Computed values

orthorhombic Sr3PtTe4 (Pmma) / DFT (r2SCAN) / net magnetization: 0.00 Bohr magnetons per atom
chalcopyrite ZnGeSb2 / DFT (r2SCAN) / net magnetization: 0.00 Bohr magnetons per atom
triclinic Ca2RuO5 (P-1) / DFT (r2SCAN) (remark: the magnetic order is undecided) / net magnetization: 0.25 Bohr magnetons per atom
tetragonal Y2ZrN2S2 (I4/mcm) / r²SCAN+rVV10 / net magnetization: 0.00 Bohr magnetons per atom